Calculated properties

Within WC, Ir3Cr (space group Pm-3m) is found to have a density of states N(E) averaged over approximately E_F ± 0.2 eV of 0.715 states/eV per atom, an average electron speed at the Fermi level of 5.769 10⁵ m/s, a degree of spin polarisation around E_F of 39.63 % and a max. atomic spin moment m_s of 1.532 μ_B.
Within SCAN, Mo2W2TiC5 (space group P3m1) is found to have a density of states N(E) averaged over approximately E_F ± 0.2 eV of 0.322 states/eV per atom, a degree of spin polarisation around E_F of 24.67 % and a max. atomic spin moment m_s of 0.457 μ_B.
Within v2-sregTM, WAs2 (space group C2/m) (biaxially strained by +1.2% in the (010) plane) is found to have a density of states N(E) averaged over approximately E_F ± 0.2 eV of 0.396 states/eV per atom.
CaCuO2 (space group P4/mmm) (+3% biaxial strain in the (100) plane) was studied in SOGGA, where its density of states N(E) averaged over approximately E_F ± 0.2 eV equals 0.179 states/eV per atom, its average electron speed at the Fermi level equals 6.630 10⁵ m/s, its energy relative to the unstrained structure equals 13.32 meV per atom and its avg. in-plane stress (+ = tension) equals 6.140 GPa.
Au2NbTaLa (space group I-4m2) was studied in optB88-vdW, where its density of states N(E) averaged over approximately E_F ± 0.2 eV equals 1.257 states/eV per atom.
Within GGA-PBEsol, Be2Sn2BiSb3 (space group C2) is found to have a density of states N(E) averaged over approximately E_F ± 0.2 eV of 0.037 states/eV per atom.
Within r²SCAN, ScRhCu4 (space group F-43m) (on the lattice of TiRhCu4) is found to have a density of states N(E) averaged over approximately E_F ± 0.2 eV of 0.620 states/eV per atom, an isotropically averaged Drude plasma energy of 3.979 eV and a directionally averaged resistivity–mean free path product of 12.44 10⁻¹⁶ Ω m².
TiNbS3Te (space group P3m1) was studied in r2SCAN+D3(BJ), where its density of states N(E) averaged over approximately E_F ± 0.2 eV equals 0.627 states/eV per atom, its Hill-averaged shear modulus G_H equals 21.08 GPa, its Hill-averaged Young's modulus equals 54.68 GPa, its elastic stiffness coefficient c11 equals 127.6 GPa, its elastic stiffness coefficient c12 equals 68.67 GPa and its elastic stiffness coefficient c13 equals 6.37 GPa.
Within HSEsol+SOC, Sc3ZrSb2 (space group P-4m2) is found to have a density of states N(E) averaged over approximately E_F ± 0.2 eV of 0.547 states/eV per atom.
Within GGA-PBEsol, Ni5SiAs (space group P4/mmm) is found to have a density of states N(E) averaged over approximately E_F ± 0.2 eV of 0.558 states/eV per atom, a Hill-averaged shear modulus G_H of 75.59 GPa, a Hill-averaged Young's modulus of 202.1 GPa, an elastic stiffness coefficient c11 of 291.8 GPa, an elastic stiffness coefficient c12 of 139.9 GPa and an elastic stiffness coefficient c13 of 184.3 GPa.
Within LAK, PtMoNb6 (space group Pm-3) is found to have a density of states N(E) averaged over approximately E_F ± 0.2 eV of 0.920 states/eV per atom.
Ga2AuZr (space group P4/mmm) (1.5 GPa) was studied in GGA-PBEsol, where its density of states N(E) averaged over approximately E_F ± 0.2 eV equals 0.359 states/eV per atom and its average electron speed at the Fermi level equals 6.452 10⁵ m/s.
Al2AgNiRu (space group I4mm) (biaxially strained by +1.5% in the (001) plane) was studied in optB86b-vdW, where its density of states N(E) averaged over approximately E_F ± 0.2 eV equals 0.417 states/eV per atom, its energy relative to the unstrained structure equals 4.230 meV per atom and its avg. in-plane stress (+ = tension) equals 3.338 GPa.
Within LAK, GaIr2Ti (space group I4/mmm) is found to have a density of states N(E) averaged over approximately E_F ± 0.2 eV of 0.229 states/eV per atom and an average electron speed at the Fermi level of 8.018 10⁵ m/s.
Within rev-vdW-DF2, Zn3Au2La (space group P6/mmm) (lattice fixed to that of LaRh2Zn3) is found to have a density of states N(E) averaged over approximately E_F ± 0.2 eV of 0.536 states/eV per atom.
Ta2NbW3 (space group Cmmm) was studied in GGA-PBEsol, where its density of states N(E) averaged over approximately E_F ± 0.2 eV equals 0.716 states/eV per atom, its Hill-averaged shear modulus G_H equals 86.03 GPa, its Hill-averaged Young's modulus equals 232.3 GPa, its isotropically averaged Drude plasma energy equals 7.710 eV, its directionally averaged resistivity–mean free path product equals 6.697 10⁻¹⁶ Ω m² and its Poisson's ratio (Hill) equals 0.350.